Compound & Case & Functional & Remark & Isotropic ¹⁷⁷Hf hyperfine coupling a [MHz] & Axial ¹⁷⁷Hf hyperfine coupling b (A∥ = a + 2b) [MHz] \\
\hline
monoclinic HfO2 & aluminum-for-hafnium substitution paired with a sulfur-for-oxygen substitution, charge 0, spin 1/2, on the O site with 3 Hf at a mean 2.08 Å, about C1 symmetry, nucleus: Hf with 7 O at 2.08 to 2.24 Å and 1 S at 3.02 Å, 3.02 Å from the atom with the most spin & r²SCAN on HSE06 geometries & this charge is never the stable one; the isotropic part lacks core polarization & -11.8 & 0.33 \\